Compound & Case & Theory & Remark & Adsorption energy (negative if bound) [eV] & Change in adsorption energy from the clean surface (positive if weaker) [eV] \\
\hline
RhF6 adsorbed on Rh(111) precovered with 6.0 CH3 per nm² & 1.01 nm² cell & r²SCAN+rVV10//rev-vdW-DF2 & the same calculation in rev-vdW-DF2 missed its lab check on clean surfaces; the energy of spin polarization is rev-vdW-DF2's; the search may have missed a lower arrangement of the layer; the slab's lower magnetic state isn't used & -5.62 & -0.90 \\